Computed values

We ran r2SCAN molecular dynamics on the recoil ejection of OH from the surface of hydroxylated (001) surface of monoclinic ZrO2 with 7.5 bridging OH per nm² (OH with 2 O-Zr bonds to the surface given 7.275 eV of translational energy straight out along the normal, its O starting 0.48 Å under the highest atom, single run in a 1.07 nm² cell at 0 K) and found that its kinetic energy of the OH along the normal (at 62.1 fs) is 1.21 eV.